First-principles data

| compound | symmetry | case | theory | density of states within about 0.4 eV of the Fermi energy [states/eV per atom] |
|---|---|---|---|---|
| MoWSi2C4 | P3m1, No. 156 | (2+2) SL | LDA | 0.408 |